Simulation summary

trigonal chromium chloride (CrCl$_6$) in P-31m, no. 162
functional: r2SCAN+SOC
net magnetization: 0.00 μB per atom